Calculated properties

- CuZn<sub>2</sub>AlTe<sub>4</sub> (I-42m, No. 121), free holes: HSE06+SOC Seebeck coefficient α for a doping density of 1e+18/cm³ at 600 K 554 μV/K, Seebeck coefficient α for a doping density of 1e+19/cm³ at 600 K 357 μV/K, Seebeck coefficient α for a doping density of 1e+20/cm³ at 600 K 176 μV/K, Seebeck coefficient α for a doping density of 1e+21/cm³ at 600 K 62 μV/K
- ordered BaSe<sub>0.25</sub>S<sub>0.75</sub> (Cmmm, No. 65), n-type conduction: r²SCAN+SOC Seebeck coefficient α for a doping density of 1e+18/cm³ at 600 K -592 μV/K, Seebeck coefficient α for a doping density of 1e+19/cm³ at 600 K -394 μV/K, Seebeck coefficient α for a doping density of 1e+20/cm³ at 600 K -204 μV/K, Seebeck coefficient α for a doping density of 1e+21/cm³ at 600 K -64 μV/K
- cesium tetrachloroplatinate(II) (No. 123), mobile holes (h⁺): HSE06+SOC (remark: The holes are so heavy that they may hop rather than move in bands, which the calculation assumes) Seebeck coefficient α for a doping density of 1e+18/cm³ at 600 K 758 μV/K, Seebeck coefficient α for a doping density of 1e+19/cm³ at 600 K 560 μV/K, Seebeck coefficient α for a doping density of 1e+20/cm³ at 600 K 362 μV/K, Seebeck coefficient α for a doping density of 1e+21/cm³ at 600 K 173 μV/K
- Ag2Al2Te3S (C2), holes: r²SCAN+SOC Seebeck coefficient α for a doping density of 1e+18/cm³ at 600 K 597 μV/K, Seebeck coefficient α for a doping density of 1e+19/cm³ at 600 K 402 μV/K, Seebeck coefficient α for a doping density of 1e+20/cm³ at 600 K 233 μV/K, Seebeck coefficient α for a doping density of 1e+21/cm³ at 600 K 120 μV/K